Calculated properties

SiH (P-3m1, no. 164), biaxially strained by -2% in the (0001) plane; r2SCAN; calculated band gap 2.15 eV